Simulation summary

PBEsol+D3 run on MgCd2ZnS4 (No. 6), neutral cadmium on the zinc site, 32-site supercell, all Δμ = 0 relative to the elemental phases (remark: doubtful: it includes the strain energy of another functional's geometry) finished: formation enthalpy = 0.05 eV
GGA-PBE run on wurtzite aluminium antimonide (No. 186) finished: a = 4.387 angstrom, lattice parameter c = 7.214 angstrom, ρ_calc = 4.108 g/cm3, average nearest-neighbour interatomic distance = 2.690 angstrom, Al–neighbour distance averaged over the 4 closest atoms = 2.693 angstrom; vs experiment: AlSb (cubic, F-43m): density = 4.26 g/cm³ (298 K)
PET-OMat-S (machine-learned potential) run on Cd2SeTe (Pmn21) finished: E_form = -0.53 eV/atom
PET-OMAD-S (machine-learned potential) run on diamond cubic Si (Fd-3m), (111) surface, 6.3 Å film, hydrogen-capped finished: γ (relative to bulk and molecular H2) = 0.113 J m⁻²
CHGNet 0.3.0 (machine-learned potential) run on FeNiHfTiO6 (No. 146) finished: Voigt–Reuss–Hill shear modulus = 40.85 GPa, Young's modulus E in the Hill approximation = 110.8 GPa, elastic constant C11 = 215.6 GPa, elastic constant C12 = 128.5 GPa, elastic constant C13 = 88.16 GPa, elastic constant C33 = 154.6 GPa
GGA-PBEsol run on (110)-oriented B2 NiMn surface (No. 221), d_slab = 6.1 Å finished: density of states N(E) averaged over approximately EF ± 0.2 eV = 0.772 states/eV per atom, spin polarization near the Fermi level = -13.30 %, maximum local spin moment = 3.669 μ_B
DFT-LDA run on Ta4Fe4Bi3Sb (No. 215) (remark: doubtful: it includes the strain energy of another functional's geometry) finished: E_form = -0.12 eV/atom
HSE06@PBE run on gallium(III) nitride (GaN), at a (0001) biaxial strain of +4.5% finished: calculated maximum gap around the Fermi energy = 2.248 eV, calculated E_LUMO − E_HOMO = 2.248 eV; vs experiment: unstrained GaN (P63mc): band gap = 3.3 eV (0 K, direct)